Calculated properties

monoclinic HfO2, Al-on-Hf substitution complexed with an In-on-Hf substitution, charge -2
functional: r²SCAN
Bader charge on a single O atom at 3.0 Å from the defect centre, the lower of 2 distinct values there: -1.34 e
Bader charge of one O atom 3.0 Å from the defect center (higher value of the 2 types at that distance): -1.28 e
Bader charge on a single O atom at 3.1 Å from the defect centre, the lower of 2 distinct values there: -1.42 e
Bader charge of one O atom 3.1 Å from the defect center (higher value of the 2 types at that distance): -1.29 e
O Bader charge (one atom, 3.3 Å from the defect center): -1.30 e
O Bader charge (one atom, 3.4 Å from the defect center): -1.43 e

zircon (ZrSiO4), F-on-O substitution complexed with an Y-on-Zr substitution, charge 0
functional: r²SCAN
O Bader charge (one atom, 2.3 Å from the defect center): -1.50 e
average Bader charge of 2 O atoms 2.4 Å from the defect center: -1.51 e
average Bader charge of 2 O atoms 2.5 Å from the defect center: -1.50 e
Si Bader charge (one atom, 2.8 Å from the defect center): 3.19 e
Zr Bader charge (one atom, 3.0 Å from the defect center): 2.75 e
O Bader charge (one atom, 3.2 Å from the defect center): -1.51 e

A-La2O3, Al-on-La substitution complexed with a Ge-on-La substitution, charge -1
functional: r²SCAN
O Bader charge (one atom, 0.9 Å from the defect center): -1.49 e
O Bader charge (one atom, 2.1 Å from the defect center): -1.52 e
average Bader charge of 2 O atoms 2.5 Å from the defect center: -1.37 e
average Bader charge of 2 O atoms 2.9 Å from the defect center: -1.53 e
average Bader charge of 2 La atoms 3.2 Å from the defect center: 2.10 e
O Bader charge (one atom, 3.5 Å from the defect center): -1.40 e

amorphous SiO2 with 4.1 OH per nm², surface O atom (bonded to Si, and to Si of the adsorbate; 0.4 Å below the adsorbate-free surface's top heavy atom) beside the adsorbed product of the step O-SiH2(NEt2)* → O-SiH2(NHEt)* + CH2=CH2 (earlier: SiH2(NEt2)2 binds at O-H and loses NEt2 as HNEt2), coverage 0.69 per nm²
functional: r²SCAN on r²SCAN+rVV10 geometries
remark: one small patch, and a learned potential made the glass; the surface is metastable, as it has a lower form; the product may have lower forms
Q_Bader of O (ground state): -1.63 e
O Bader charge (core-hole state, incl. hole charge): -0.90 e

amorphous Al2O3 with 7.2 OH groups/nm², surface O atom (bonded to H and Al, and to Ta of the adsorbate; level with the adsorbate-free surface's top heavy atom) beside intact adsorbed Ta(NtBu)(NEt2)3, coverage 0.45 per nm²
functional: r²SCAN on r²SCAN+rVV10 geometries
remark: one small patch, and a learned potential made the glass; the surface is metastable, as it has a lower form; at best metastable, as a reacted form is lower
Q_Bader of O (ground state): -1.42 e
O Bader charge (core-hole state, incl. hole charge): -0.95 e

HfZrO4 (Pc), La on Hf's site next to interstitial H, polar orthorhombic phase, Hf and Zr in alternate (001) planes, charge 0
functional: r²SCAN
O Bader charge (one atom, 2.9 Å from the defect center): -1.36 e
Hf Bader charge (one atom, 3.0 Å from the defect center): 2.64 e
O Bader charge (one atom, 3.1 Å from the defect center): -1.33 e
O Bader charge (one atom, 3.2 Å from the defect center): -1.35 e
average Bader charge of 3 O atoms 3.5 Å from the defect center: -1.33 e
Zr Bader charge (one atom, 3.8 Å from the defect center): 2.65 e